Simulation summary

Within rev-vdW-DF2, CH₃C(CH₃)NH adsorbed on (101̄1)-oriented ε-TaN terminated by nitrogen atoms (remark: this method missed its lab check) is found to have an Ead (negative = bound) of -2.99 eV and a formation energy relative to CH₄(g), NH₃(g) and H₂(g) of 0.14 eV.